DFT results

HSE06 hybrid DFT gives an O-for-N substitution (O_{N}) in wurtzite AlN (charge 0, spin 1/2, about Cs symmetry, nucleus: O with 4 Al at 1.85 to 2.03 Å, part of the defect, 2.03 Å from the atom with the most spin) (remark: this charge is never the stable one) a ¹⁷O A-tensor eigenvalue of smallest magnitude of -244 MHz, an intermediate-magnitude principal value of the ¹⁷O hyperfine tensor of -245 MHz, a ¹⁷O principal hyperfine coupling constant (largest in magnitude) of -273 MHz and a core-polarisation term of the isotropic ¹⁷O HFCC of 2.80 MHz.
HSE06 hybrid DFT gives a Cr-for-Si substitution (Cr_{Si}) in alpha-quartz SiO₂ (charge 0, spin 1, about C2 symmetry, nucleus: O with 2 Si at 1.61 Å, 3.53 Å from the atom with the most spin, mean of 2 alike) a ¹⁷O A-tensor eigenvalue of smallest magnitude of -0.37 MHz, an intermediate-magnitude principal value of the ¹⁷O hyperfine tensor of -0.43 MHz, a ¹⁷O principal hyperfine coupling constant (largest in magnitude) of -1.22 MHz and a core-polarisation term of the isotropic ¹⁷O HFCC of 0.05 MHz.
HSE06 hybrid DFT gives a Ru-for-Hf substitution (Ru_{Hf}) in monoclinic HfO₂ (space group P2₁/c, no. 14) (charge -3, spin 1/2, about C1 symmetry, nucleus: O with 3 Hf at 2.04 to 2.15 Å, 3.13 Å from the atom with the most spin) (remark: this charge is never the stable one) a ¹⁷O A-tensor eigenvalue of smallest magnitude of -7.56 MHz, an intermediate-magnitude principal value of the ¹⁷O hyperfine tensor of -7.61 MHz, a ¹⁷O principal hyperfine coupling constant (largest in magnitude) of -14.2 MHz and a core-polarisation term of the isotropic ¹⁷O HFCC of 1.47 MHz.
HSE06 hybrid DFT predicts that interstitial O next to interstitial O in HfZrO4 (space group Pc) (polar orthorhombic phase, Hf and Zr in alternate (001) planes, charge +1, spin 1/2, about C1 symmetry, nucleus: O with 1 O at 1.43 Å, 2 Hf at 2.08 to 2.15 Å and 1 Zr at 2.74 Å, part of the defect, 3.2 Å from the atom with the most spin) (remark: this charge is never the stable one) has a ¹⁷O A-tensor eigenvalue of smallest magnitude of 1.37 MHz, an intermediate-magnitude principal value of the ¹⁷O hyperfine tensor of 1.40 MHz, a ¹⁷O principal hyperfine coupling constant (largest in magnitude) of -14.8 MHz and a core-polarisation term of the isotropic ¹⁷O HFCC of 4.39 MHz.
HSE06 hybrid DFT gives the Al-N pair (Al_{Ga}–N_{O}) in InGaZnO₄ (space group P2/m, no. 10) (Ga and Zn ordered in rows, charge +2, spin 1/2, on the O site with 2 Ga and 2 Zn at a mean 1.99 Å, about Cs symmetry, nucleus: O with 2 Ga at 1.86 to 1.93 Å and 1 Zn at 2.06 Å, 3.09 Å from the atom with the most spin, mean of 2 alike) a ¹⁷O A-tensor eigenvalue of smallest magnitude of -2.12 MHz, an intermediate-magnitude principal value of the ¹⁷O hyperfine tensor of -2.16 MHz, a ¹⁷O principal hyperfine coupling constant (largest in magnitude) of -7.95 MHz and a core-polarisation term of the isotropic ¹⁷O HFCC of 1.44 MHz.
HSE06 hybrid DFT predicts that the H-H pair (Hᵢ–Hᵢ) in monoclinic ZrO₂ (charge +1, spin 1/2, about C1 symmetry, nucleus: O with 4 Zr at 2.14 to 2.29 Å, 2.14 Å from the atom with the most spin) (remark: this charge is never the stable one) has a ¹⁷O A-tensor eigenvalue of smallest magnitude of 6.44 MHz, an intermediate-magnitude principal value of the ¹⁷O hyperfine tensor of 8.87 MHz, a ¹⁷O principal hyperfine coupling constant (largest in magnitude) of -11.5 MHz and a core-polarisation term of the isotropic ¹⁷O HFCC of 3.01 MHz.
HSE06 hybrid DFT gives N on O's site next to interstitial H in Si2N2O (space group Cmc21) (charge +1, spin 1/2, about Cs symmetry, nucleus: O with 2 Si at 1.61 to 1.63 Å, 4.97 Å from the atom with the most spin, mean of 2 alike) a ¹⁷O A-tensor eigenvalue of smallest magnitude of -1.88 MHz, an intermediate-magnitude principal value of the ¹⁷O hyperfine tensor of -2.02 MHz, a ¹⁷O principal hyperfine coupling constant (largest in magnitude) of -4.72 MHz and a core-polarisation term of the isotropic ¹⁷O HFCC of 0.67 MHz.
HSE06 hybrid DFT predicts that a F-for-O substitution (F_{O}) in theta-Al₂O₃ (space group C2/m, no. 12) (charge 0, spin 1/2, on the O site with 3 Al at a mean 1.79 Å, about Cs symmetry, nucleus: O with 3 Al at 1.76 to 1.87 Å, 3.05 Å from the atom with the most spin) (remark: this charge is never the stable one) has a ¹⁷O A-tensor eigenvalue of smallest magnitude of -26.2 MHz, an intermediate-magnitude principal value of the ¹⁷O hyperfine tensor of -26.3 MHz, a ¹⁷O principal hyperfine coupling constant (largest in magnitude) of -36.8 MHz and a core-polarisation term of the isotropic ¹⁷O HFCC of 2.21 MHz.
HSE06 hybrid DFT predicts that the F-vacancy pair (F_{O}–V_{Zn}) in wurtzite ZnO (space group P6₃mc, no. 186) (charge 0, spin 1/2, about C1 symmetry, nucleus: O with 3 Zn at 2.00 to 2.01 Å, with the most spin) has a ¹⁷O A-tensor eigenvalue of smallest magnitude of 69.9 MHz, an intermediate-magnitude principal value of the ¹⁷O hyperfine tensor of 70.1 MHz, a ¹⁷O principal hyperfine coupling constant (largest in magnitude) of -305 MHz and a core-polarisation term of the isotropic ¹⁷O HFCC of 108 MHz.
HSE06 hybrid DFT predicts that the N-vacancy pair (N_{O}–V_{La}) in hexagonal La₂O₃ (space group P3̄m1, no. 164) (charge +1, spin 1/2, on the O site with 4 La at a mean 2.39 Å, about C1 symmetry, nucleus: O with 1 N at 1.36 Å and 3 La at 2.59 to 2.67 Å, 1.36 Å from the atom with the most spin) has a ¹⁷O A-tensor eigenvalue of smallest magnitude of 9.75 MHz, an intermediate-magnitude principal value of the ¹⁷O hyperfine tensor of 12.2 MHz, a ¹⁷O principal hyperfine coupling constant (largest in magnitude) of -76.5 MHz and a core-polarisation term of the isotropic ¹⁷O HFCC of 22.4 MHz.
HSE06 hybrid DFT gives a vacancy of O next to a vacancy of Si in HfSiO4 (space group I41/amd) (charge -3, spin 1/2, about Cs symmetry, nucleus: O with 1 Si at 1.63 Å and 2 Hf at 2.19 Å, 2.19 Å from the atom with the most spin) a ¹⁷O A-tensor eigenvalue of smallest magnitude of -12.0 MHz, an intermediate-magnitude principal value of the ¹⁷O hyperfine tensor of -13.1 MHz, a ¹⁷O principal hyperfine coupling constant (largest in magnitude) of -19.0 MHz and a core-polarisation term of the isotropic ¹⁷O HFCC of -0.47 MHz.
HSE06 hybrid DFT predicts that a Cu-for-Ti substitution (Cu_{Ti}) in rutile TiO₂ (charge +2, spin 5/2, about C1 symmetry, nucleus: O with 3 Ti at 1.92 to 2.09 Å, 3.49 Å from the atom with the most spin, mean of 2 alike) (remark: a lower, rearranged state exists) has a ¹⁷O A-tensor eigenvalue of smallest magnitude of -0.36 MHz, an intermediate-magnitude principal value of the ¹⁷O hyperfine tensor of -3.56 MHz, a ¹⁷O principal hyperfine coupling constant (largest in magnitude) of -4.31 MHz and a core-polarisation term of the isotropic ¹⁷O HFCC of 1.90 MHz.
HSE06 hybrid DFT predicts that O in an interstitial position (Oᵢ) in wurtzite GaN (charge -1, spin 1/2, about Cs symmetry, nucleus: O with 3 Ga at 1.80 to 2.11 Å, part of the defect, 2.1 Å from the atom with the most spin) (remark: this charge is never the stable one) has a ¹⁷O A-tensor eigenvalue of smallest magnitude of -39.5 MHz, an intermediate-magnitude principal value of the ¹⁷O hyperfine tensor of -39.5 MHz, a ¹⁷O principal hyperfine coupling constant (largest in magnitude) of -176 MHz and a core-polarisation term of the isotropic ¹⁷O HFCC of 38.9 MHz.